First-principles data

Q: What does HSE06 give for S on C's site in C (Fd-3m) (charge -1, spin 1/2, about C2v symmetry, nucleus: C with 3 C at 1.44 to 1.54 Å and 1 S at 1.71 Å, 1.71 Å from the atom with the most spin, mean of 2 alike) (remark: probably depends on the cell's size)?
A: The isotropic ¹³C hyperfine coupling a is 6.71 MHz, the axial ¹³C hyperfine coupling b (A∥ = a + 2b) is 1.55 MHz, the net spin on the atom (in its Voronoi cell) is 0.021 electrons, the net s spin on the atom (in its PAW sphere) is 0.001 electrons and the net p spin on the atom (in its PAW sphere) is 0.006 electrons.

Task: estimate the DD-PBE0 on HSE06 geometries result for the point defect Ni(Si) in 3C-carborundum (3C polytype, charge +1, spin 1/2, about C3v symmetry, nucleus: C with 3 Si at 1.88 Å and 1 Ni at 1.93 Å, 1.93 Å from the atom with the most spin).
Answer: isotropic ¹³C hyperfine coupling a 57.3 MHz, axial ¹³C hyperfine coupling b (A∥ = a + 2b) 27.0 MHz and net spin on the atom (in its Voronoi cell) 0.272 electrons

Task: estimate the r²SCAN on HSE06 geometries result for C on O's site next to Si on Hf's site in HfO2 (Pca21) (charge +1, spin 1/2, on the O site with 4 Hf at a mean 2.18 Å, about C1 symmetry, nucleus: C with 1 O at 1.43 Å, 1 Si at 1.85 Å and 2 Hf at 2.35 to 2.82 Å, part of the defect and with the most spin) (remark: the electron may be partly the host's own; in a test radical the isotropic part was over 25% off the all-electron value).
Answer: isotropic ¹³C hyperfine coupling a 159 MHz and axial ¹³C hyperfine coupling b (A∥ = a + 2b) 71.2 MHz